Calculated properties

At the r2SCAN level, Sr4Hf3O10 (I4/mmm) shows an effective mass of electrons of 0.51 m₀.